* Zr<sub>2</sub>TaNb<sub>5</sub>N<sub>5</sub> (space group Pmm2), neutral vacant zirconium site (5-fold site), supercell size: 26 atoms: r2SCAN average outward displacement of the defect's nearest neighbors 0.007 Å, largest host-atom relaxation distance 0.127 Å
* CrMnO<sub>4</sub> (space group Cmmm), neutral vacant chromium site, supercell size: 24 atoms: PBE average outward displacement of the defect's nearest neighbors 0.130 Å, largest host-atom relaxation distance 0.192 Å
* Na<sub>3</sub>Cl<sub>2</sub>Br (space group P-6m2), neutral chlorine-on-bromine antisite defect, supercell size: 24 atoms: PBE average outward displacement of the defect's nearest neighbors -0.062 Å, largest host-atom relaxation distance 0.062 Å
* MgZnSn<sub>2</sub>O<sub>6</sub> (space group R3), neutral vacant tin site (site 2 of 2), supercell size: 40 atoms: PBE average outward displacement of the defect's nearest neighbors 0.240 Å, largest host-atom relaxation distance 0.493 Å